With DFT-r2SCAN, we obtain for Cu substituting for Al at the Σ5 (310)[001] symmetric tilt grain boundary in θ-CuAl2 (substituting on the most open Al site, one antisite atom per 0.91 nm²) (remark: not checked against measurements) a segregation energy E<sub>seg</sub> (zero: solute substituting in bulk CuAl<sub>2</sub>, negative: bound) of -0.32 eV.